## InAl2P3 (Imm2, no. 44)
GGA-PBEsol results
static relative permittivity: 12

## AuInNI (R3m, no. 160), lattice fixed to that of AuGaNI
r²SCAN+D3(BJ) results
mean nearest-neighbour (NN) spacing: 2.561 Å
average distance from the In site to its 3 nearest neighbors: 2.037 Å

## In5GaP6 (P3m1, no. 156)
GGA-PBEsol results
computed min. direct gap: 0.460 eV

## InLa (Pm-3m), on the lattice of ThLa
GGA-PBEsol results
C44: 32.54 GPa
Poisson's ratio (Voigt–Reuss–Hill average): 0.291
polycrystalline longitudinal sound velocity: 3.121 km s⁻¹
polycrystalline shear wave velocity: 1.695 km s⁻¹
Debye temperature derived from elastic moduli: 177.7 K